- Hf$_3$ZrSe$_8$ (P1): hybrid DFT (HSE06) (remark: doubtful: it includes the strain energy of another functional's geometry) mixing energy relative to ZrSe$_2$ and HfSe$_2$ in the Pca21 structure -0.020 meV per atom